Simulation summary

When tetragonal Ag2HgI4 in P-42m is calculated with r²SCAN+rVV10 with HSE06 band edges, the p type limit above valence band is 0.31 eV and the n type limit below conduction band is 0.75 eV.
When monoclinic ordered Ga0.25Al0.75N in Pm is calculated with r²SCAN with HSE06 band edges, the p type limit above valence band is 0.23 eV and the n type limit below conduction band is -0.07 eV.